According to r²SCAN, P for Si in plane 1 (site 4, with 1 Ni and 4 Si as neighbours) at a contact of amorphous Ni0.50Si0.50 on Si, sample 3 has a volume added by the dopant of -1.31 Å³, an energy left once the dopant is taken out of 0.0010 eV and a volume change left once the dopant is taken out, in size of 0.063 Å³.